DFT results

Formula  Symmetry  System  Theory  Remark  Stable charge state for all Fermi levels in the gap [e]
zinc-blende GaAs  F-43m  Sn on Ga's site  hybrid DFT (HSE06)  shallow levels aren't counted  1
wurtzite gallium(III) nitride  P63mc  nearest-neighbor Zn_{Ga}–S_{N} pair  hybrid DFT (HSE06)  shallow levels aren't counted  0
bixbyite indium sesquioxide  -  Sn_{In}  hybrid DFT (HSE06)  shallow levels aren't counted  1
beta-gallia  -  nearest-neighbor In_{Ga}–Hf_{Ga} pair  hybrid DFT (HSE06)  shallow levels aren't counted  1
diamond-cubic germanium  -  nearest-neighbor Ga_{Ge}–Bi_{Ge} pair  hybrid DFT (HSE06)  shallow levels aren't counted  0
zinc-blende GaSb  F-43m  Be on Ga's site  hybrid DFT (HSE06)  shallow levels aren't counted  -1
diamond cubic silicon  -  nearest-neighbor Li_{i}–Ga_{Si} pair  hybrid DFT (HSE06)  shallow levels aren't counted  0
cubic MgO (magnesia)  Fm-3m  nearest-neighbor Al_{Mg}–Al_{Mg} pair  hybrid DFT (HSE06)  shallow levels aren't counted  2
zinc-blende indium(III) phosphide  F-43m  nearest-neighbor Sn_{In}–Be_{In} pair  hybrid DFT (HSE06)  shallow levels aren't counted  0
wurtzite zinc(II) oxide  P63mc  nearest-neighbor H_{i}–Al_{Zn} pair  hybrid DFT (HSE06)  shallow levels aren't counted  2
zinc-blende SiGe  F-43m  nearest-neighbor Ga_{Si}–B_{Si} pair, compositionally ordered alloy  hybrid DFT (HSE06)  B_Si–Ga_Si(-2) can rearrange into a lower defect; shallow levels aren't counted  -2
C  Fd-3m  Sn on C's site  hybrid DFT (HSE06)  shallow levels aren't counted  0
alpha-stannous oxide  P4/nmm  nearest-neighbor H_{i}–K_{Sn} pair  hybrid DFT (HSE06)  shallow levels aren't counted  0
cubic Cu2O (dicopper oxide)  Pn-3m  nearest-neighbor V_{Cu}–Na_{Cu} pair  hybrid DFT (HSE06)  shallow levels aren't counted  -1
monoclinic InGaZnO4 (IGZO)  P2/m  Ga_{Zn}, compositionally ordered alloy  hybrid DFT (HSE06)  shallow levels aren't counted  1